Calculated properties

Formula & Symmetry & Case & Theory & Isomer shift at Ir nuclei with respect to a metallic Ir absorber [mm/s] \\
\hline
IrRh9Co2 & P4/mmm & Mössbauer signal from 193Ir nuclei & r2SCAN & 0.67 \\
GaIr2Y5 & I4/mcm & Mössbauer signal from 193Ir nuclei & r2SCAN & 2.47 \\
Ga2Ir2MgSr & P-3m1 & Mössbauer signal from 193Ir nuclei & r2SCAN & 0.24 \\
IrAgCaF6 & P-31c & Mössbauer signal from 193Ir nuclei & r2SCAN & -3.11 \\
Zn3Au2IrY3 & P-62m & Mössbauer signal from 193Ir nuclei & r2SCAN & 1.20 \\
IrPt3O8 & P6_3mc & Mössbauer signal from 193Ir nuclei & r2SCAN & -1.23 \\
AlIr2La2 & Immm & Mössbauer signal from 193Ir nuclei & r2SCAN & 1.48 \\
IrV2C & P6_3/mmc & Mössbauer signal from 193Ir nuclei & r2SCAN & 0.60 \\